a single Mo adatom on Si(111), with one CH3 on each top Si atom, unreacted with the surface by GGA-PBEsol (remark: the same calculation in r2SCAN+rVV10 missed its lab check; an atom lies within the surface) => binding energy against the free atom (positive if bound) 3.44 eV
Cl atom transfer from adsorbed SiHCl3 to the Si-terminated NiSi2(111) surface, leaving SiHCl2* by harmonic transition-state theory on RPBE//rev-vdW-DF2 => log10 of the backward rate constant in s⁻¹ (300 °C, per site at unit coverages) -1.7, log10 of the reaction probability per collision from the gas (300 °C) -13.6
amorphous In-Ga-Zn oxide (In:Ga:Zn = 3:2:1), In atom (bonded to 6 O; 3.31 Å from the defect) at interstitial H (charge -1; as a hydroxyl; nearest metals Zn at 2.6 Å, Ga at 2.6 Å, In at 2.8 Å, Ga at 2.9 Å and Zn at 3.3 Å) by r²SCAN (remark: not checked against measurements; a learned potential made the glass; metals trap two of the electrons, and in HSE06 such forms are almost never as stable as charge +1; includes a lasting rearrangement of the glass; without the cell's charged background, about 0.2 eV higher per unit of positive charge; with the core hole its sign may differ) => initial-state In 1s binding-energy shift (relative to its element's mean in the defect-free film) -0.32 eV, initial-state In 1s binding-energy shift (relative to the same atom without the defect) -0.06 eV
ZrCp(NMe2)3 adsorbed on Mo(110), with half a layer of O in threefold hollows (2×1), coverage 0.89 per nm², reacted: split into ZrC9H17N2 (on Mo and O) and C2H6N (on Mo), 1 Zr-N bond opened by r²SCAN+rVV10 (remark: not checked against measurements; other products may be lower) => reactive adsorption energy from the gas (negative if exothermic) -3.35 eV